{"compound": "amorphous Ta₂O₅ film surface with an areal OH density of 4.7/nm²", "system": "reaction [C4H9O3P]H* + MoCl5 → [C4H9O3P]MoCl4* + HCl at a full inhibitor layer of butylphosphonic acid (bound by BuPO3H2 + OH* → PC4H10O3* + H2O; 4.7 per nm²), less one molecule per cell,, cell footprint 1.27 nm²", "method": "rev-vdW-DF2//r2SCAN+rVV10", "remark": "not checked against measurements; from a constrained structure, not a true saddle; one patch of a glass that a learned potential made; the products lie above the transition state; the reference layer relaxed to a lower form; the slab has a lower form", "transition-state energy (relative to the separated reactants) [eV]": -0.52}
{"compound": "amorphous WO3 with 4.1 OH per nm² (a model of tungsten's native oxide)", "system": "reaction O-H* + Ru(EtCp)2 → O-Ru(EtCp)* + EtCpH (Ru(EtCp)2 = bis(ethylcyclopentadienyl)ruthenium) at a full inhibitor layer of acetic acid (bound by AcOH + OH* → C2H3O2* + H2O; 3.4 per nm²), 1.46 nm² cell", "method": "optB88-vdW//r2SCAN+rVV10", "remark": "not checked against measurements; from a constrained structure, not a true saddle; one patch of a glass that a learned potential made", "transition-state energy (relative to the separated reactants) [eV]": 1.57, "activation barrier (from the adsorbed state) [eV]": 2.76, "shift of the transition-state energy by the inhibitor (inhibited less uninhibited surface, each at its best site) [eV]": 1.96}
{"compound": "amorphous Al₂O₃ film surface with an areal OH density of 7.2/nm²", "system": "reaction O-[C5H15N2Si]* + MoO2Cl2 → O-MoO2Cl* + [C5H15N2Si]Cl at a full inhibitor layer of tris(dimethylamino)(methyl)silane (bound by SiMe(NMe2)3 + H* → SiC5H15N2* + C2H7N; 1.8 per nm²), less one molecule per cell,, cell footprint 1.11 nm²", "method": "rev-vdW-DF2//r2SCAN+rVV10", "remark": "not checked against measurements; an unconfirmed saddle; one patch of a glass that a learned potential made; the slab has a lower form", "transition-state energy (relative to the separated reactants) [eV]": -0.19, "activation barrier (from the adsorbed state) [eV]": 1.04}
{"compound": "clean W(110) surface", "system": "reaction Mo(CO)6 → Mo(CO)5* + CO* at a full inhibitor layer of 1,3-dimethylimidazol-2-ylidene (bound by IMe → C5H7N2* + ½ H2; 3.4 per nm²), cell footprint 1.48 nm²", "method": "r2SCAN+rVV10", "remark": "not checked against measurements; other bonds change too; the top may be a constrained point on the way into the layer", "transition-state energy (relative to the separated reactants) [eV]": -0.44, "shift of the transition-state energy by the inhibitor (inhibited less uninhibited surface, each at its best site) [eV]": 5.16}
{"compound": "pristine (100) surface of TiN", "system": "reaction [C2H3O2]* + Ru(tmm)(CO)3 → [C2H3O2]Ru(tmm)(CO)2* + CO (Ru(tmm)(CO)3 = tricarbonyl(trimethylenemethane)ruthenium) at a full inhibitor layer of acetic acid (bound by AcOH → C2H3O2* + ½ H2; 5.6 per nm²), less one molecule per cell,, cell footprint 1.78 nm²", "method": "r2SCAN+rVV10", "remark": "not checked against measurements; from a constrained structure, not a true saddle; other bonds change too; the true top may be higher", "transition-state energy (relative to the separated reactants) [eV]": 0.84, "activation barrier (from the adsorbed state) [eV]": 1.91}
{"compound": "a-Si₃N₄ surface bearing 4.3 NH₂ groups and 4.3 NH groups per nm²", "system": "reaction [CHO2]* + MoO2Cl2 → Cl* + [CHO2]MoO2Cl at a full inhibitor layer of HCOOH (bound by HCOOH + NH2* → CHO2* + NH3; 4.3 per nm²), cell footprint 1.16 nm²", "method": "optB88-vdW//r2SCAN+rVV10", "remark": "not checked against measurements; from a constrained structure, not a true saddle; its edge-sharing tetrahedra may be unusually reactive; one patch of a glass that a learned potential made; the slab has a lower form", "transition-state energy (relative to the separated reactants) [eV]": -0.46, "activation barrier (from the adsorbed state) [eV]": 0.49}
{"compound": "amorphous SiO₂ film surface with an areal OH density of 4.1/nm²", "system": "reaction [C5H9O2]* + Hf(NMe2)4 → NMe2* + [C5H9O2]Hf(NMe2)3 (Hf(NMe2)4 = tetrakis(dimethylamido)hafnium) at a full inhibitor layer of pivalic acid (bound by tBuCOOH + OH* → C5H9O2* + H2O; 2.8 per nm²), less one molecule per cell,, cell footprint 1.45 nm²", "method": "optB88-vdW//r2SCAN+rVV10", "remark": "not checked against measurements; an unconfirmed saddle; one patch of a glass that a learned potential made; the slab has a lower form", "transition-state energy (relative to the separated reactants) [eV]": 0.05, "activation barrier (from the adsorbed state) [eV]": 1.37}
{"compound": "amorphous MoO₃ with an OH density of 4.1 nm⁻², as a model of native Mo oxide", "system": "reaction [C4H9S]* + MoO2Cl2 → Cl* + [C4H9S]MoO2Cl at a full inhibitor layer of butanethiol (bound by BuSH + OH* → C4H9S* + H2O; 4.1 per nm²), less one molecule per cell,, cell footprint 1.46 nm²", "method": "rev-vdW-DF2//r2SCAN+rVV10", "remark": "not checked against measurements; from a constrained structure, not a true saddle; one patch of a glass that a learned potential made", "transition-state energy (relative to the separated reactants) [eV]": 0.35, "activation barrier (from the adsorbed state) [eV]": 1.17}